## indium antimonide (InSb) [#216], under uniaxial tension along [111], all other stress components relaxed
r2SCAN meta-GGA results
shortest interatomic distance d(In–Sb) at the highest stress for pairs that were neighbours before straining: 2.87 angstrom
length of the longest original In–Sb bond at the stress maximum: 3.28 angstrom